Crystal  Space group  Functional  Average distance from the Ag site to its 2 nearest neighbors [Å]
monoclinic Ag2ZnSiO4  C2/m  r²SCAN  2.107
monoclinic RbKAgP  P21/m  HSE06  2.452